Relaxed structures from a DFT study of these cases:
- a Si vacancy with N in place of C beside it near the interface of nitrided SiO2 on the polar faces of 4H-SiC
- a Si vacancy near the interface of nitrided SiO2 on the polar faces of 4H-SiC

They can include metastable forms and reference structures, such as a clean host or a free molecule. Learned potentials proposed many of the starting structures, and made any amorphous part.

A periodic cell (C82H3N14O62Si121, charge -2, net moment 1 μB), relaxed in r2SCAN:
282
Lattice="11.0972 0 0 -0.4268 11.089 0 -0.4669 -0.38 26.8402" pbc="T T T"
C 7.98 0.704 0.542
C 2.017 2.062 0.722
C 3.277 7.292 0.706
C 0.198 7.951 0.698
C 10.12 2.944 0.804
C 6.33 6.52 0.766
N 4.994 1.382 0.926
C 1.204 5.061 0.871
N 8.364 8.788 0.892
N 5.393 9.569 0.871
N 2.436 10.252 0.945
N 10.533 10.973 0.902
N 7.083 3.613 0.972
N 4.181 4.287 0.978
N 9.24 5.828 1.008
Si 9.721 1.139 1.324
Si 5.016 7.857 1.3
Si 1.982 8.554 1.349
Si 10.035 9.291 1.313
Si 7.092 10.009 1.268
Si 1.565 0.327 1.379
Si 6.671 1.906 1.361
Si 3.747 2.591 1.381
Si 0.753 3.335 1.442
Si 8.765 4.139 1.444
Si 2.933 5.518 1.442
Si 8.039 7.079 1.42
Si 4.127 10.762 1.378
Si 5.83 4.78 1.45
Si -0.169 6.253 1.481
C 9.672 1.138 3.22
C 6.697 1.861 3.245
C 4.98 7.776 3.206
C 1.979 8.501 3.238
C 10.114 9.243 3.22
C 7.117 10.033 3.188
C 1.565 0.383 3.258
C 3.698 2.593 3.268
C 0.733 3.337 3.302
C 8.819 4.091 3.304
C 5.842 4.832 3.31
C 2.869 5.566 3.302
C -0.131 6.291 3.323
C 7.969 7.059 3.286
C 4.127 10.738 3.256
Si 6.263 0.144 3.888
Si 3.27 0.872 3.916
Si 0.289 1.607 3.907
Si 8.394 2.357 3.901
Si 5.41 3.092 3.914
Si 2.441 3.832 3.935
Si 10.535 4.566 3.939
Si 7.545 5.33 3.937
Si 4.567 6.066 3.923
Si 1.579 6.789 3.925
Si 9.68 7.54 3.921
Si 6.687 8.3 3.871
Si 3.697 9.011 3.879
Si 0.711 9.747 3.895
Si 8.825 10.493 3.861
C 6.262 0.141 5.777
C 3.269 0.876 5.802
C 0.287 1.613 5.791
C 8.397 2.356 5.788
C 5.41 3.096 5.794
C 2.432 3.837 5.81
C 10.536 4.574 5.809
C 7.544 5.325 5.811
C 4.561 6.066 5.804
C 1.576 6.793 5.804
C 9.679 7.539 5.8
C 6.682 8.285 5.769
C 3.699 9.009 5.774
C 0.715 9.748 5.784
C 8.823 10.489 5.76
Si 9.679 1.122 6.415
Si 6.687 1.863 6.421
Si 3.703 2.597 6.447
Si 0.722 3.339 6.436
Si 8.824 4.085 6.426
Si 5.833 4.825 6.434
Si 2.855 5.563 6.447
Si -0.134 6.305 6.434
Si 7.966 7.054 6.426
Si 4.978 7.79 6.431
Si 1.995 8.52 6.437
Si 10.107 9.265 6.42
Si 7.113 10.002 6.412
Si 4.125 10.735 6.431
Si 1.564 0.38 6.457
C 1.557 0.379 8.338
C 9.675 1.123 8.293
C 6.682 1.868 8.294
C 3.702 2.597 8.312
C 0.717 3.346 8.297
C 8.82 4.089 8.297
C 5.829 4.825 8.31
C 2.855 5.559 8.325
C -0.137 6.309 8.307
C 7.966 7.05 8.307
C 4.977 7.785 8.312
C 1.993 8.52 8.304
C 10.104 9.265 8.296
C 7.111 9.994 8.294
C 4.124 10.735 8.301
Si 7.955 0.633 8.917
Si 4.968 1.362 8.95
Si 10.114 2.855 8.906
Si 7.112 3.593 8.929
Si 9.256 5.815 8.934
Si 6.255 6.552 8.946
Si 0.294 8.043 8.941
Si 8.402 8.777 8.943
Si -0.143 -0.109 8.959
Si 1.992 2.103 9.014
Si 4.125 4.313 8.976
Si 1.144 5.072 8.95
Si 3.267 7.294 8.973
Si 5.394 9.509 8.964
Si 2.42 10.238 9.036
N 10.282 10.923 10.7
C 7.935 0.639 10.795
C 4.974 1.361 10.834
C 2.016 2.257 10.805
C 10.122 2.839 10.78
C 7.127 3.596 10.81
C 1.13 5.129 10.839
C 9.266 5.812 10.824
C 6.273 6.55 10.836
C 0.28 8.08 10.829
C 8.417 8.769 10.835
C 2.517 10.138 10.822
C 4.163 4.323 10.872
C 3.276 7.257 10.861
C 5.431 9.492 10.857
Si 9.664 1.095 11.318
Si 6.668 1.871 11.42
Si 0.76 3.368 11.367
Si 8.851 4.067 11.406
Si 7.982 7.051 11.429
Si 10.126 9.327 11.43
Si 7.115 9.992 11.439
Si 3.659 2.57 11.461
Si 5.861 4.826 11.461
Si 2.865 5.553 11.47
Si -0.125 6.354 11.456
Si 4.976 7.765 11.477
Si 2.002 8.559 11.475
Si 4.077 10.718 11.462
C 9.721 1.081 13.191
C 6.729 1.873 13.297
C 0.749 3.233 13.259
C 8.874 4.055 13.298
C 8.005 7.054 13.303
C 7.124 9.997 13.334
Si 0.427 1.437 13.399
C 3.75 2.577 13.386
C 5.913 4.831 13.38
C 2.876 5.547 13.374
C -0.118 6.334 13.361
C 4.986 7.733 13.41
C 1.983 8.47 13.392
C 10.144 9.324 13.361
C 4.151 10.713 13.39
Si 6.277 0.152 13.939
C 1.631 0.35 13.939
Si 8.47 2.339 13.852
Si 2.468 3.827 13.929
Si 10.564 4.609 13.915
Si 7.647 5.327 13.909
Si 9.687 7.603 13.929
Si 3.691 8.984 13.939
Si 8.822 10.512 13.902
Si 5.475 3.116 13.977
Si 4.584 5.987 14.029
Si 6.705 8.264 13.96
Si 3.348 0.872 14.095
Si 1.583 6.718 14.056
Si 0.752 9.713 14.133
C 0.847 3.81 14.848
H 6.73 8.26 15.445
O 8.527 2.17 15.497
O 7.932 5.416 15.539
O 8.637 10.723 15.549
H 0.608 3.034 15.574
O 3.51 8.886 15.576
N 6.401 0.423 15.693
O 3.765 0.993 15.711
O 4.588 5.696 15.682
N 9.543 7.719 15.662
N 5.483 3.124 15.752
N 1.638 6.718 15.866
N 0.757 9.319 15.883
Si 8.028 0.755 16.151
Si 5.184 1.49 16.311
Si 2.159 8.351 16.297
Si 9.007 6.262 16.407
Si 5.042 4.502 16.703
Si -0.597 8.694 16.727
O 10.346 5.375 16.787
Si 0.624 6.186 17.184
O 8.03 0.892 17.741
O 6.118 5.176 17.734
O 8.243 6.749 17.729
O 3.935 3.919 17.796
O 0.032 7.601 17.771
O 2.636 8.295 17.831
O 5.055 1.562 17.942
O 9.762 9.616 17.853
Si 6.895 6.357 18.5
O 1.186 5.601 18.63
Si 4.043 2.586 18.72
O 5.989 7.696 18.659
O 0.305 0.614 18.794
O 2.579 1.921 18.891
Si 7.666 0.405 19.227
Si 10.026 10.443 19.204
Si 2.503 8.801 19.336
O 2.081 10.361 19.311
O 6.069 10.359 19.271
Si 1.762 0.694 19.503
Si 5.572 8.86 19.7
O 9.031 -0.226 19.789
O 7.444 5.841 19.93
Si 0.7 6.355 20.017
O 3.985 8.792 19.982
O 7.422 1.741 20.107
O 10.155 6.219 20.129
O 1.473 7.805 20.113
O 4.589 2.831 20.221
O -0.366 9.798 20.56
Si 8.809 5.53 20.74
O 8.924 3.898 20.843
O 1.474 0.84 21.112
O 6.273 8.476 21.102
Si 7.913 2.715 21.314
O 1.187 5.633 21.398
Si 5.116 2.628 21.728
Si 0.232 10.687 21.801
O 6.541 3.392 21.875
O 5.435 1.084 22.136
O 8.569 6.123 22.218
O 7.634 10.425 22.161
O 8.636 1.849 22.484
Si 6.627 9.214 22.476
O 10.553 0.107 22.735
O 3.99 3.126 22.762
O 1.264 9.921 22.792
Si 8.992 0.351 22.992
Si 1.285 5.779 22.998
O 5.321 9.816 23.207
O 2.333 6.925 23.445
O 7.327 8.155 23.432
Si 5.29 0.241 23.512
Si 7.725 6.603 23.487
O 1.83 4.374 23.557
O 6.392 5.7 23.669
O -0.106 6.123 23.737
O 3.731 0.225 23.859
Si 3.184 3.664 24.047
Si 2.039 10.369 24.152
O 8.651 0.029 24.56
O 4.58 7.321 24.669
O 6.16 0.858 24.751
O 4.197 4.685 24.785
Si 5.292 5.87 24.834
O 8.631 6.542 24.802
Si 2.983 7.527 24.79
O 2.571 9.065 24.919
O 1.508 0.143 25.114
O 2.647 2.532 25.069
Si 10.119 6.054 25.103
O -0.056 2.167 25.211
O 8.269 2.37 25.344
Si 7.612 0.862 25.514
O 9.969 4.47 25.456
Si 1.419 1.658 25.694
Si 9.73 2.914 25.834
O 2.526 6.71 26.12
O -0.298 7.151 26.12
O 6.12 5.884 26.209
H 0.783 4.686 26.621

A periodic cell (C82H3N14O62Si121, charge +3), relaxed in HSE06:
282
Lattice="11.0972 0 0 -0.4268 11.089 0 -0.4669 -0.38 26.8402" pbc="T T T"
C 7.977 0.71 0.566
C 2.017 2.071 0.738
C 3.271 7.303 0.711
C 0.19 7.958 0.697
C 10.116 2.949 0.822
C 6.325 6.527 0.767
C 1.2 5.07 0.894
N 8.359 8.802 0.923
N 5.388 9.582 0.906
N 10.531 10.983 0.933
N 4.99 1.388 0.962
N 7.078 3.617 1.002
N 4.175 4.294 1.013
N 9.233 5.836 1.041
N 2.434 10.263 0.981
Si 9.715 1.147 1.321
Si 5.011 7.867 1.293
Si 1.974 8.564 1.347
Si 10.033 9.301 1.308
Si 7.087 10.024 1.269
Si 1.562 0.338 1.375
Si 6.667 1.912 1.362
Si 3.741 2.598 1.381
Si 0.751 3.341 1.438
Si 8.76 4.146 1.439
Si 5.825 4.788 1.45
Si 2.929 5.53 1.442
Si 8.031 7.089 1.415
Si 4.121 10.772 1.384
Si -0.176 6.262 1.478
C 9.666 1.146 3.237
C 4.973 7.788 3.219
C 10.111 9.255 3.235
C 7.108 10.043 3.209
C 1.56 0.394 3.28
C 6.689 1.868 3.268
C 3.692 2.602 3.29
C 0.728 3.346 3.317
C 8.811 4.099 3.315
C 5.836 4.839 3.325
C 2.863 5.581 3.32
C -0.136 6.305 3.338
C 7.96 7.071 3.297
C 1.972 8.517 3.259
C 4.119 10.749 3.285
Si 8.817 10.498 3.848
Si 6.254 0.152 3.888
Si 3.262 0.884 3.91
Si 0.28 1.617 3.891
Si 8.386 2.365 3.89
Si 5.404 3.101 3.907
Si 2.436 3.845 3.916
Si 10.526 4.577 3.914
Si 7.538 5.342 3.918
Si 4.567 6.078 3.906
Si 1.573 6.807 3.914
Si 9.67 7.554 3.904
Si 6.679 8.311 3.861
Si 3.691 9.02 3.871
Si 0.703 9.76 3.889
C 6.246 0.148 5.808
C 3.258 0.89 5.835
C 0.274 1.626 5.803
C 8.386 2.361 5.793
C 5.4 3.104 5.815
C 2.426 3.856 5.813
C 10.522 4.592 5.801
C 7.535 5.337 5.807
C 4.564 6.08 5.803
C 1.57 6.819 5.822
C 9.666 7.556 5.798
C 6.674 8.294 5.78
C 3.691 9.02 5.799
C 0.707 9.769 5.819
C 8.811 10.49 5.764
Si 1.548 0.408 6.429
Si 9.659 1.117 6.378
Si 6.681 1.871 6.405
Si 3.691 2.62 6.421
Si 0.708 3.364 6.371
Si 8.808 4.097 6.382
Si 5.833 4.838 6.407
Si 2.863 5.587 6.4
Si -0.152 6.326 6.387
Si 7.958 7.061 6.4
Si 4.979 7.796 6.409
Si 1.991 8.543 6.423
Si 10.09 9.272 6.403
Si 7.105 10.005 6.396
Si 4.112 10.741 6.415
C 9.656 1.106 8.267
C 6.674 1.869 8.309
C 3.685 2.626 8.348
C 0.681 3.4 8.256
C 8.801 4.098 8.266
C 5.832 4.83 8.311
C 2.869 5.59 8.294
C -0.154 6.339 8.273
C 7.964 7.047 8.307
C 4.979 7.788 8.319
C 10.095 9.27 8.311
C 7.099 9.996 8.306
C 1.528 0.434 8.415
C 1.989 8.556 8.372
C 4.099 10.741 8.366
Si 10.056 2.843 8.81
Si 1.146 5.146 8.842
Si 7.953 0.629 8.911
Si 4.975 1.386 8.926
Si 1.954 2.199 8.936
Si 7.114 3.598 8.909
Si 4.137 4.354 8.928
Si 9.255 5.809 8.902
Si 6.263 6.55 8.929
Si 3.283 7.3 8.946
Si 0.267 8.037 8.93
Si 8.386 8.767 8.924
Si 5.403 9.495 8.941
Si 2.379 10.291 8.936
Si 10.904 -0.112 8.954
C 10.128 2.77 10.66
C 1.185 5.115 10.706
N 10.334 10.892 10.729
C 7.969 0.613 10.817
C 4.98 1.354 10.835
C 7.157 3.579 10.812
C 9.286 5.771 10.809
C 6.278 6.529 10.834
C 0.272 8.026 10.846
C 8.399 8.74 10.825
Si 0.807 3.301 10.939
C 4.158 4.338 10.853
C 3.29 7.279 10.864
C 5.399 9.466 10.854
C 2.333 10.333 11.069
Si 9.719 1.074 11.358
Si 6.744 1.869 11.44
Si 8.907 4.021 11.388
Si 8.002 7.011 11.421
Si 10.09 9.278 11.426
Si 3.901 2.661 11.526
Si 5.917 4.815 11.482
Si 2.845 5.534 11.49
Si -0.116 6.248 11.457
Si 5.005 7.725 11.507
Si 1.95 8.37 11.542
Si 7.133 9.974 11.454
Si 4.248 10.736 11.534
C 2.118 -0.118 12.041
C 0.914 3.192 12.679
C 1.758 0.266 13.293
C 9.814 1.081 13.251
C 6.755 1.838 13.303
C 8.981 3.98 13.291
C 8.044 7.004 13.28
C 10.159 9.265 13.342
C 7.166 9.958 13.338
C 3.762 2.556 13.366
C 5.971 4.787 13.386
C 2.875 5.439 13.414
C -0.067 6.175 13.402
C 5.017 7.668 13.419
C 2.021 8.382 13.384
C 4.237 10.653 13.384
Si 0.423 1.77 13.706
Si -0.287 4.283 13.747
Si 2.282 3.67 13.821
Si 8.5 2.297 13.889
Si 7.747 5.274 13.905
Si 9.718 7.508 13.939
Si 8.858 10.494 13.938
Si 6.356 0.118 13.981
Si 3.511 0.843 14.026
Si 5.541 3.097 14.026
Si 6.757 8.207 13.976
Si 3.746 8.906 13.956
Si 4.607 5.904 14.062
Si 1.614 6.634 14.116
Si 0.742 9.542 14.08
C 0.798 3.169 15.021
O 8.5 2.138 15.515
O 8.053 5.372 15.502
H 6.766 8.208 15.453
O 3.707 0.94 15.63
N 9.56 7.719 15.637
O 3.51 8.906 15.557
O 8.619 10.708 15.556
N 6.379 0.396 15.699
O 4.578 5.618 15.682
N 5.439 3.072 15.758
N 0.771 9.37 15.793
N 1.682 6.737 15.867
H 0.725 3.134 16.104
Si 8.011 0.732 16.207
Si 5.136 1.441 16.331
Si 2.171 8.376 16.318
Si 9.061 6.25 16.421
O 10.44 5.383 16.661
Si -0.602 8.728 16.704
Si 5.059 4.472 16.761
Si 0.66 6.2 17.21
O 6.174 5.175 17.689
O 8.281 6.722 17.712
O 0.072 7.639 17.694
O 7.985 0.875 17.769
O 3.963 3.89 17.825
O 2.615 8.393 17.827
O 9.814 9.66 17.812
O 4.954 1.499 17.923
Si 6.934 6.343 18.523
O 1.195 5.622 18.63
O 6.034 7.679 18.659
O 0.321 0.61 18.799
Si 4.022 2.56 18.779
O 2.547 1.942 18.926
Si 10.053 10.44 19.222
Si 7.663 0.368 19.28
O 6.06 10.336 19.268
Si 2.509 8.828 19.377
O 2.112 10.391 19.366
Si 1.751 0.706 19.564
Si 5.589 8.833 19.718
O 8.603 10.786 19.758
O 7.491 5.804 19.918
O 4 8.743 19.958
O 7.461 1.711 20.134
O 10.179 6.191 20.123
Si 0.716 6.347 20.062
O 1.464 7.807 20.08
O 4.629 2.784 20.235
O -0.338 9.798 20.56
Si 8.84 5.498 20.767
O 8.95 3.874 20.855
O 6.277 8.468 21.116
O 1.441 0.851 21.152
Si 7.941 2.698 21.345
O 1.22 5.645 21.423
Si 5.141 2.613 21.764
Si 0.229 10.675 21.835
O 6.564 3.377 21.879
O 5.447 1.074 22.173
O 8.583 6.109 22.226
O 7.621 10.435 22.16
O 8.662 1.84 22.513
Si 6.635 9.211 22.492
O 10.54 0.058 22.759
O 4.009 3.131 22.771
O 1.275 9.919 22.81
Si 8.989 0.334 23.011
Si 1.311 5.771 23.03
O 5.333 9.803 23.232
O 7.364 8.159 23.427
Si 5.293 0.221 23.54
Si 7.741 6.606 23.492
O 2.355 6.916 23.474
O 1.85 4.363 23.568
O 6.402 5.718 23.688
O -0.08 6.113 23.765
O 3.738 0.206 23.89
Si 3.206 3.663 24.058
Si 2.042 10.361 24.175
O 8.643 0.021 24.579
O 4.586 7.324 24.735
O 6.151 0.843 24.789
O 4.21 4.685 24.806
Si 5.3 5.872 24.846
O 8.644 6.542 24.811
Si 2.99 7.53 24.814
O 2.553 9.058 24.957
O 1.517 0.145 25.142
O 2.665 2.54 25.095
Si 10.126 6.056 25.11
O -0.048 2.179 25.238
O 8.271 2.368 25.374
Si 7.609 0.864 25.512
O 9.973 4.482 25.507
Si 1.431 1.665 25.687
Si 9.732 2.92 25.835
O 6.118 5.873 26.238
O 2.523 6.721 26.156
O -0.305 7.147 26.154
H 0.773 4.693 26.644

A periodic cell (C82H3N14O62Si121, charge +2, net moment 1 μB), relaxed in HSE06:
282
Lattice="11.0972 0 0 -0.4268 11.089 0 -0.4669 -0.38 26.8402" pbc="T T T"
C 7.976 0.711 0.567
C 2.017 2.071 0.739
C 3.271 7.304 0.715
C 0.19 7.958 0.7
C 10.116 2.95 0.824
C 6.324 6.529 0.771
C 1.199 5.071 0.895
N 8.358 8.802 0.925
N 5.387 9.582 0.907
N 10.531 10.984 0.933
N 4.989 1.389 0.963
N 7.077 3.618 1.002
N 4.174 4.295 1.013
N 9.232 5.837 1.041
N 2.434 10.263 0.981
Si 9.715 1.147 1.328
Si 5.009 7.868 1.302
Si 10.032 9.302 1.316
Si 7.087 10.023 1.276
Si 1.562 0.338 1.382
Si 6.666 1.913 1.368
Si 3.741 2.599 1.388
Si 0.75 3.342 1.443
Si 8.759 4.147 1.445
Si 2.928 5.531 1.448
Si 8.03 7.09 1.421
Si 1.974 8.565 1.354
Si 4.12 10.772 1.392
Si 5.824 4.789 1.455
Si -0.176 6.263 1.484
C 9.665 1.147 3.239
C 4.972 7.789 3.223
C 10.111 9.256 3.238
C 7.107 10.044 3.211
C 1.559 0.395 3.282
C 6.688 1.869 3.269
C 3.691 2.602 3.292
C 0.727 3.347 3.318
C 8.81 4.1 3.316
C 5.835 4.84 3.327
C 2.862 5.582 3.322
C -0.136 6.307 3.34
C 7.959 7.072 3.299
C 1.971 8.518 3.262
C 4.118 10.75 3.288
Si 6.253 0.153 3.895
Si 3.261 0.885 3.92
Si 0.28 1.617 3.899
Si 8.386 2.365 3.896
Si 5.402 3.101 3.914
Si 2.436 3.846 3.923
Si 10.524 4.579 3.919
Si 7.536 5.342 3.925
Si 4.566 6.079 3.914
Si 1.573 6.809 3.924
Si 9.669 7.555 3.911
Si 6.678 8.312 3.868
Si 3.689 9.021 3.882
Si 0.704 9.762 3.9
Si 8.817 10.499 3.854
C 6.245 0.148 5.809
C 3.257 0.89 5.837
C 0.275 1.626 5.803
C 8.385 2.363 5.794
C 5.398 3.104 5.817
C 2.425 3.857 5.813
C 10.52 4.596 5.799
C 7.532 5.337 5.809
C 4.563 6.08 5.806
C 1.57 6.823 5.827
C 9.665 7.558 5.8
C 6.673 8.295 5.782
C 3.69 9.021 5.802
C 0.707 9.771 5.823
C 8.81 10.491 5.766
Si 1.549 0.409 6.45
Si 9.66 1.118 6.384
Si 6.68 1.871 6.413
Si 3.688 2.619 6.432
Si 0.705 3.366 6.375
Si 8.808 4.099 6.388
Si 5.83 4.837 6.415
Si 2.862 5.587 6.408
Si -0.152 6.329 6.395
Si 7.957 7.062 6.408
Si 4.977 7.797 6.418
Si 1.992 8.548 6.445
Si 10.091 9.274 6.412
Si 7.104 10.007 6.404
Si 4.111 10.742 6.431
C 0.676 3.405 8.247
C 9.655 1.106 8.267
C 6.674 1.87 8.311
C 3.681 2.623 8.349
C 8.799 4.1 8.267
C 5.828 4.829 8.315
C 2.868 5.589 8.295
C -0.155 6.343 8.274
C 7.963 7.047 8.309
C 4.978 7.787 8.321
C 10.096 9.271 8.313
C 7.1 9.996 8.308
C 1.53 0.436 8.416
C 1.994 8.565 8.382
C 4.101 10.742 8.362
Si 10.056 2.845 8.813
Si 1.143 5.147 8.845
Si 7.954 0.629 8.917
Si 4.972 1.382 8.932
Si 1.942 2.204 8.95
Si 7.113 3.597 8.915
Si 4.131 4.347 8.938
Si 9.255 5.811 8.907
Si 6.26 6.549 8.934
Si 0.273 8.041 8.942
Si 8.388 8.768 8.93
Si 5.4 9.498 8.947
Si 10.91 -0.109 8.959
Si 3.28 7.3 8.958
Si 2.386 10.305 9.009
C 10.128 2.769 10.659
C 1.182 5.114 10.704
N 10.334 10.893 10.728
C 7.971 0.61 10.818
C 4.981 1.344 10.836
C 7.156 3.574 10.813
C 9.287 5.769 10.809
C 6.277 6.521 10.836
C 8.401 8.74 10.826
Si 0.813 3.296 10.934
C 4.148 4.313 10.858
C 3.29 7.261 10.867
C 0.275 8.025 10.85
C 5.398 9.461 10.855
C 2.337 10.277 11.063
Si 9.723 1.073 11.363
Si 6.739 1.862 11.44
Si 8.908 4.02 11.387
Si 8.002 7.008 11.421
Si 10.099 9.277 11.431
Si 3.887 2.628 11.541
Si 5.909 4.804 11.482
Si 2.846 5.53 11.486
Si -0.112 6.256 11.456
Si 4.999 7.72 11.504
Si 1.972 8.415 11.53
Si 7.129 9.97 11.454
Si 4.21 10.721 11.524
C 2.163 0.071 11.968
C 0.927 3.187 12.672
C 1.751 0.24 13.325
C 9.825 1.084 13.252
C 6.759 1.836 13.304
C 8.986 3.979 13.288
C 8.048 7.003 13.28
C 10.165 9.264 13.342
C 7.168 9.958 13.337
C 3.771 2.554 13.381
C 5.973 4.784 13.387
C 2.877 5.441 13.412
C -0.065 6.173 13.398
C 5.019 7.668 13.419
C 2.023 8.386 13.385
C 4.234 10.655 13.384
Si 0.467 1.749 13.702
Si -0.275 4.277 13.736
Si 2.289 3.672 13.818
Si 8.509 2.293 13.882
Si 7.751 5.272 13.9
Si 9.728 7.513 13.93
Si 8.867 10.493 13.93
Si 6.349 0.114 13.972
Si 3.48 0.835 14.024
Si 5.539 3.091 14.021
Si 6.758 8.206 13.97
Si 3.741 8.91 13.95
Si 4.608 5.906 14.056
Si 1.616 6.646 14.101
Si 0.766 9.597 14.063
C 0.801 3.179 15.011
H 6.772 8.204 15.448
O 8.5 2.139 15.512
O 8.051 5.37 15.501
O 3.705 0.935 15.633
N 9.565 7.716 15.633
O 3.518 8.9 15.558
O 8.621 10.706 15.552
N 6.38 0.392 15.696
O 4.583 5.616 15.681
N 5.444 3.067 15.759
N 0.773 9.37 15.793
N 1.681 6.734 15.862
H 0.728 3.151 16.094
Si 8.011 0.731 16.193
Si 5.132 1.434 16.32
Si 2.167 8.378 16.3
Si 9.063 6.25 16.412
O 10.437 5.378 16.667
Si -0.59 8.724 16.691
Si 5.061 4.466 16.751
Si 0.661 6.201 17.197
O 6.171 5.166 17.693
O 8.282 6.717 17.708
O 0.067 7.632 17.697
O 7.991 0.873 17.76
O 3.965 3.889 17.824
O 2.609 8.386 17.817
O 9.817 9.65 17.809
O 4.956 1.493 17.918
Si 6.935 6.339 18.512
O 1.194 5.621 18.626
O 6.034 7.674 18.656
O 0.316 0.609 18.797
Si 4.023 2.554 18.766
O 2.545 1.941 18.919
Si 10.05 10.434 19.211
Si 7.665 0.365 19.263
O 6.062 10.333 19.261
Si 2.506 8.825 19.36
O 2.108 10.388 19.361
Si 1.75 0.704 19.553
Si 5.586 8.832 19.707
O 8.602 10.785 19.754
O 7.488 5.807 19.916
O 3.997 8.745 19.948
Si 0.715 6.349 20.049
O 7.458 1.705 20.127
O 10.177 6.191 20.124
O 1.465 7.808 20.079
O 4.62 2.774 20.231
O -0.343 9.798 20.558
O 8.946 3.87 20.845
Si 8.837 5.496 20.758
O 1.443 0.851 21.145
O 6.269 8.47 21.111
Si 7.937 2.694 21.333
O 1.215 5.65 21.418
Si 5.138 2.608 21.756
Si 0.227 10.678 21.828
O 6.56 3.375 21.867
O 5.45 1.072 22.172
O 8.581 6.095 22.224
O 7.626 10.429 22.159
O 8.653 1.839 22.506
Si 6.635 9.209 22.485
O 10.541 0.067 22.754
O 4.011 3.125 22.771
O 1.27 9.924 22.808
Si 8.987 0.335 23.007
Si 1.308 5.772 23.024
O 5.338 9.803 23.234
O 7.362 8.151 23.415
Si 5.296 0.221 23.54
Si 7.74 6.6 23.488
O 2.349 6.916 23.475
O 1.852 4.362 23.556
O 6.402 5.713 23.691
O -0.081 6.109 23.766
O 3.74 0.205 23.886
Si 3.204 3.662 24.053
Si 2.04 10.364 24.172
O 8.641 0.022 24.575
O 4.584 7.324 24.721
O 6.152 0.844 24.788
O 4.208 4.686 24.8
Si 5.297 5.873 24.846
O 8.644 6.543 24.806
Si 2.988 7.53 24.814
O 2.551 9.059 24.951
O 1.518 0.148 25.139
O 2.661 2.542 25.091
Si 10.126 6.056 25.113
O -0.048 2.18 25.239
O 8.272 2.366 25.373
Si 7.61 0.863 25.515
O 9.97 4.482 25.506
Si 1.43 1.667 25.692
Si 9.732 2.92 25.84
O 6.111 5.879 26.239
O 2.527 6.724 26.157
O -0.307 7.149 26.153
H 0.774 4.695 26.646
